DFT results

LC-ωPBE-D3(BJ)/SMD//B3LYP-D4 predicts that the aqueous cleavage of the Sc-O bond of ScCl2(H2O)-OSc(OH)2(H2O) (a cluster model of Sc2O3) by OH⁻ (3 further explicit waters, etchant at 1 mol/L, hydrolysis) (remark: this method missed its lab check; the metal has fewer neighbors than in many solids, so may react far more easily than its film; the metal may hold too few waters; ωB97M-V's barriers on metals are below measured ones; forms with a further bridge, which can be much lower, were left out) has a ΔG‡ at 25 °C (maximum rise in G from the reactants or any prior minimum) of 50.2 kJ/mol and a log10 of the reaction rate per bond in 1/s from the Eyring equation at 25 °C with 1 M etchant of 4.0.